Simulation summary

A Br atom (bonded to Si, and to Rh of the surface; one of 3 alike) of intact adsorbed SiBr4 on clean Rh(111) surface (coverage 1.01 per nm²) was studied in r²SCAN ΔSCF on r²SCAN+rVV10 geometries (remark: not checked against measurements; at best metastable, as a reacted form is lower), where its ΔBE(Br 3d5/2) vs. Br bonded to Si in SiBr4(g) (adsorbate-free surface work function Φ added) equals -1.11 eV, its Br 3d5/2 BE shift, initial-state part (adsorbate-free surface WF added, reference: Br bonded to Si in gas-phase SiBr4) equals 1.63 eV and its Br 3d5/2 BE shift due to final-state effects, referenced to Br bound to Si in SiBr4 vapor (WF of the adsorbate-free surface added to the BE) equals -2.74 eV.